DFT results

LDA+SOC predicts that Cd [#139] has an electronic DOS in a window of about ±0.2 eV centered on the Fermi energy of 0.299 states/eV per atom and a ⟨vF⟩ of 14.30 10⁵ m/s. r2SCAN gives CuGaCr2Se6 [R3] (+1% uniaxial strain along [0001]) an electronic DOS in a window of about ±0.2 eV centered on the Fermi energy of 0.341 states/eV per atom, a spin polarization near EF of 51.05 % and a largest on-site spin moment of 2.882 μB. PBE predicts that Pb [Fm-3m] has an electronic DOS in a window of about ±0.2 eV centered on the Fermi energy of 0.500 states/eV per atom and a ⟨vF⟩ of 14.38 10⁵ m/s. PBEsol predicts that Ge1 Si5 W3 [#42] (remark: doubtful) has an electronic DOS in a window of about ±0.2 eV centered on the Fermi energy of 0.108 states/eV per atom. PBEsol predicts that β-Nb2N [P-31m] (+1.2% biaxial strain in the (0001) plane) has an electronic DOS in a window of about ±0.2 eV centered on the Fermi energy of 0.399 states/eV per atom, a ΔE vs. the undeformed cell of 5.518 meV per atom and an average in-plane stress (tensile positive) of 5.166 GPa. PBEsol predicts that Ge1 Sb2 Te4 [#166] (under biaxial strain of +1.5% in the (10-10) plane, other dimensions fixed) (remark: doubtful) has an electronic DOS in a window of about ±0.2 eV centered on the Fermi energy of 0.307 states/eV per atom. revPBE predicts that Al1 C1 Mo1 Ti1 [#164] has an electronic DOS in a window of about ±0.2 eV centered on the Fermi energy of 0.319 states/eV per atom. LDA gives RuNiCu [Fmm2] an electronic DOS in a window of about ±0.2 eV centered on the Fermi energy of 1.431 states/eV per atom and a ⟨vF⟩ of 2.596 10⁵ m/s.